Calculated properties

With MACE-MPA-0 (machine-learned potential), we obtain for the (100) surface of Ti2Pt2Pd in P4/mbm (3.6 Å film) an E_surf of 1.48 J/m^2.
With r²SCAN, we obtain for Sc4RhInGa2(10-10) surface in No. 166 (4.1 Å film) an E_surf of 1.37 J/m^2.
With r²SCAN+D4, we obtain for the (11-20) surface of InAlBP3 in P3m1 (5.6 Å film) (remark: doubtful: it includes the strain energy of another functional's geometry) an E_surf of 0.57 J/m^2.
With GAM, we obtain for the (10-11) surface of SrMg2F6 in P-31m (13.6 Å film) (remark: doubtful: it includes the strain energy of another functional's geometry) an E_surf of 0.52 J/m^2.
With r²SCAN+D4, we obtain for delafossite CuGaO2(10-10) surface (5.1 Å film) an E_surf of 1.68 J/m^2.
Calculations on CaV2O6(110) surface in No. 15 (14.0 Å film) with r²SCAN yield an E_surf of 0.45 J/m^2.
With HSE, we obtain for the (110) surface of LuPo in Fm-3m (8.7 Å film) (remark: doubtful: it includes the strain energy of another functional's geometry) an E_surf of 0.49 J/m^2.
Calculations on Sc3SiN(100) surface in No. 127 (9.1 Å film) with PET-OMAD-S (machine-learned potential) yield an E_surf of 1.34 J/m^2.
With r²SCAN, we obtain for the (111) surface of Hf6Al2N in Fm-3m (15.0 Å film) an E_surf of 1.98 J/m^2.
Calculations on the (110) surface of Ba4P2O in Cmce (13.0 Å film) with r²SCAN yield an E_surf of 0.60 J/m^2.
With GGA-PBEsol, we obtain for the (100) surface of HfVGe in P4/nmm (11.0 Å film) an E_surf of 2.64 J/m^2.
Calculations on Mg3PdGa2Al3(10-10) surface in No. 189 (17.8 Å film) with GGA-PBEsol yield an E_surf of 1.08 J/m^2.